- Sr3Sc2O5I2 in Cmcm, no. 63: r²SCAN clamped-ion permittivity ε_∞ computed with the r2SCAN functional 4.00
- NaLaS2 in R-3m: r²SCAN clamped-ion permittivity ε_∞ computed with the r2SCAN functional 4.75
- NaI3Br3 in P1, no. 1: r²SCAN clamped-ion permittivity ε_∞ computed with the r2SCAN functional 5.23
- SrZnF4 in I4_1/a, no. 88: r²SCAN clamped-ion permittivity ε_∞ computed with the r2SCAN functional 2.22
- BaO in Cmcm, no. 63: r²SCAN clamped-ion permittivity ε_∞ computed with the r2SCAN functional 3.75; vs experiment: BaO (rocksalt, Fm-3m): electronic permittivity 3.83
- BaTe3 in P-42_1m, no. 113: r²SCAN clamped-ion permittivity ε_∞ computed with the r2SCAN functional 11.27
- LiCa2C3H in P4/mbm, no. 127: r²SCAN clamped-ion permittivity ε_∞ computed with the r2SCAN functional 6.23
- CaGeN2 in I-42d, no. 122: r²SCAN clamped-ion permittivity ε_∞ computed with the r2SCAN functional 5.19
- MgIn2Se4 in R-3m, no. 166: r²SCAN clamped-ion permittivity ε_∞ computed with the r2SCAN functional 6.33
- BiPSeS3 in P-1: r²SCAN clamped-ion permittivity ε_∞ computed with the r2SCAN functional 6.88
- AlWO4 in C2/m, no. 12: r²SCAN clamped-ion permittivity ε_∞ computed with the r2SCAN functional 5.28
- CuZn2GaS4 in I-4, no. 82: r²SCAN clamped-ion permittivity ε_∞ computed with the r2SCAN functional 6.23
- ordered Sn0.5Ge0.5F2 in C222_1, no. 20: r²SCAN clamped-ion permittivity ε_∞ computed with the r2SCAN functional 3.19
- elpasolite Cs2LiYBr6: r²SCAN clamped-ion permittivity ε_∞ computed with the r2SCAN functional 3.17
- Cs2SiP2 in Ibam: r²SCAN clamped-ion permittivity ε_∞ computed with the r2SCAN functional 5.21
- K2HgTe2 in I4/mmm, no. 139: r²SCAN clamped-ion permittivity ε_∞ computed with the r2SCAN functional 3.82
- CaMg2Sb2 in P-3m1: r²SCAN clamped-ion permittivity ε_∞ computed with the r2SCAN functional 8.89
- Li10PbSi2O10 in C2/m: r²SCAN clamped-ion permittivity ε_∞ computed with the r2SCAN functional 3.05
- KLaTe2 in R-3m, no. 166: r²SCAN clamped-ion permittivity ε_∞ computed with the r2SCAN functional 5.66
- Na2GeSe3 in Cmc21: r²SCAN clamped-ion permittivity ε_∞ computed with the r2SCAN functional 4.41
- Sn2TeCl2 in R-3m, no. 166: r²SCAN clamped-ion permittivity ε_∞ computed with the r2SCAN functional 8.90
- LaTaF8 in P-42m: r²SCAN clamped-ion permittivity ε_∞ computed with the r2SCAN functional 2.76
- Ag3NbTe4 in P-43m, no. 215: r²SCAN clamped-ion permittivity ε_∞ computed with the r2SCAN functional 7.20
- KTlCl2 in I4/mmm, no. 139: r²SCAN clamped-ion permittivity ε_∞ computed with the r2SCAN functional 3.74